## Se (space group Cc)
r2SCAN+rVV10 results
ratio of bulk modulus to shear modulus: 2.82
longitudinal sound velocity vL: 1.77 km/s
transverse sound velocity: 0.87 km/s
average sound speed v_avg: 0.98 km/s
Debye temperature θD: 89 K
minimum phonon thermal conductivity: 0.18 W/(m K)
observed: Se (amorphous): longitudinal speed of sound 1.83 km/s, transverse speed of sound 0.96 km/s (290 K); Se (phase not stated): Debye temperature 150 K (calorimetric, Debye fit near T/theta = 0.3)

## Nb5VRu6 (space group Immm)
DFT (r2SCAN) results
400–700 nm absorption cross section per volume of a sphere in water in the small-particle limit: 7.3 μm²/μm³
700–1350 nm absorption cross section per volume of a sphere in water in the small-particle limit: 2.8 μm²/μm³

## AuIn3Ni2Y3 (space group P-62m)
DFT (r2SCAN) results
real part of the dielectric function at 633 nm: 3.8
imaginary relative permittivity (2nk) at 633 nm: 26

## B2GeNi2O6 (space group R-3)
r2SCAN+U+rVV10 results
volume per atom: 10.1 Å3/atom

## Ag4AuPt (space group P4/mmm)
DFT (r2SCAN) results
interband part of Im ε(ω) at a photon energy of 3 eV: 6.2
interband part of Im ε(ω) at a photon energy of 5 eV: 4.4

## Fe8Nb3Sn (space group P3m1)
DFT (r2SCAN) results
number of electrons in occupied 4d states per Nb atom: 4.4
occupied Nb 4d band centre relative to EF: -2.45 eV
number of electrons in occupied 3d states per Fe atom: 6.7
occupied Fe 3d band centre relative to EF: -2.62 eV
number of electrons in occupied 5s states per Sn atom: 1.4
occupied Sn 5s band centre relative to EF: -8.65 eV

## ordered ScPd2Ga0.5Al0.5 (space group P-3m1)
DFT (r2SCAN) results
plasma frequency: 4.97 eV
vF,rms: 4.97 ×10⁵ m/s
resistivity–mean free path product (ρλ): 10.9 ×10⁻¹⁶ Ω m²
plasma frequency along the direction where it is lowest: 3.81 eV
maximum plasma energy ħω_p: 5.46 eV
product of resistivity and electron mean free path along the most favourable axis: 9.25 ×10⁻¹⁶ Ω m²

## Rh5IrZn6 (space group Cmmm)
DFT (r2SCAN) results
density of states at the Fermi energy including spin-orbit interaction: 0.57 per eV per atom
E_coh (SOC): 3.85 eV atom⁻¹

## LaMgGa2 (space group Pnma)
DFT (r2SCAN) results
CIELAB lightness L*: 77
colour parameter a*: -1
b* coordinate in CIELAB colour space: 0.00
CIELAB chroma: 1

## AlPd3Sr3 (space group C2/m)
DFT (r2SCAN) results
Fermi-level DOS projected onto Sr 4d orbitals (per eV per Sr atom): 0.39
Fermi-level DOS projected onto Pd 4d orbitals (per eV per Pd atom): 0.15
Fermi-level DOS projected onto Al 3p orbitals (per eV per Al atom): 0.69

## Ca2CrSbO6 (space group P21/c)
r2SCAN+U results
VB effective density of states at room temperature: 1.3e+20 per cm³
valence-band separation Ev1 − Ev2 within the VBM spin channel: 0.00 eV
magnitude of the VBM offset between spin channels: 1.30 eV

## TaNbNi2B2 (space group Amm2)
DFT (r2SCAN) results
number of electrons in occupied 2p states per B atom: 2.6
occupied B 2p band centre relative to EF: -4.86 eV